DFT results

[PBEsol on HSE06 geometries] GeO2/Ge(001), interstitial H (charge +1; 3.8 Å into the amorphous GeO2 from the interface; nearest its centre are H at 0.0 Å, O at 1.0 Å and O at 1.8 Å) in a stack (remark: atoms' shifts narrowly missed their lab check; one small model of the interface): initial-state Ge 2p binding-energy shift caused by the defect (one atom 3.5 Å from the defect's centre) = 0.52 eV, initial-state O 1s binding-energy shift caused by the defect (one atom 3.6 Å from the defect's centre, the lower in value of 2 sorts there) = 0.77 eV, initial-state O 1s binding-energy shift caused by the defect (one atom 3.6 Å from the defect's centre, the higher in value of 2 sorts there) = 0.83 eV